| Crystal | Symmetry | System | Method | Remark | Surface energy σ [J/m^2] |
|---|---|---|---|---|---|
| ZrPdGa₂ | Pnma, #62 | (211) face | DFT-r2SCAN | - | 1.51 |
| ZnBe₃Te₄ | P4̄3m, #215 | (100) face | DFT-r2SCAN | - | 0.62 |
| BaZrO₃ (barium zirconate) | I4/mcm, #140 | (100) face | DFT-r2SCAN | - | 1.32 |
| BaPt₂Al₅ | Immm, #71 | (001) face | DFT-r2SCAN | - | 1.11 |
| Zr₂Ag | I4/mmm, #139 | (107) face | DFT-r2SCAN | - | 1.62 |
| Sc₃CdC₂ | P6₃/mmc, #194 | (0001) face | DFT-r2SCAN | - | 0.70 |
| ScSb15Br48 | Cm | (31-1) surface | r2SCAN+rVV10 | perhaps lowered by a distortion | 0.17 |
| YNi₂Si | Pnma, #62 | (201) face, nonmagnetic calculation | DFT-PBEsol | - | 1.72 |
| CuMgInTe₃ | Cm, #8 | (100) face | r2SCAN+rVV10 | may be polar | 0.52 |
| Mg₅NbRh₆ | P3̄m1, #164 | (112̄2) face | DFT-r2SCAN | - | 2.00 |
| Hg₄BeSe₅ | I4̄, #82 | (100) face | DFT-r2SCAN | - | 0.20 |
| Y₅Si₂As₂ | Cmce, #64 | (100) face | DFT-r2SCAN | - | 0.83 |
| Ba₁₁Sr₄PdO₁₆ | I4/mmm, #139 | (310) face | DFT-r2SCAN | perhaps lowered by a distortion | 0.49 |
| 6H-SrIrO3 | C2/c | (010) surface | DFT-r2SCAN | - | 1.05 |
| Ba₂SrPd | Immm, #71 | (015) face | DFT-r2SCAN | - | 0.37 |
| Zr4Co2In5 | P2/m | (100) surface | DFT-r2SCAN | - | 1.18 |
| L11 PtCu | R-3m | (01-12) surface | DFT-r2SCAN | - | 1.71 |
| BaPtGe₃ | I4mm, #107 | (103) face | DFT-r2SCAN | - | 0.81 |
| Li7TaO6 | R3 | (0001) surface | DFT-r2SCAN | - | 0.63 |
| PtW₇Se₁₆ | P1, #1 | (001) face | r2SCAN+rVV10 | - | 0.19 |
| Ni₁₃Ga₉ | C2/m, #12 | (311̄) face, nonmagnetic calculation | DFT-r2SCAN | - | 1.85 |
| ilmenite-type magnesium titanate | - | (011̄2) face | r2SCAN+rVV10 | - | 1.54 |
| Pb₄Sn₁₁WTe₁₆ | I4/mmm, #139 | (021) face | r2SCAN+rVV10 | - | 0.38 |
| Mn₄Co₃ | R3̄, #148 | (101̄0) face | DFT-r2SCAN | - | 2.40 |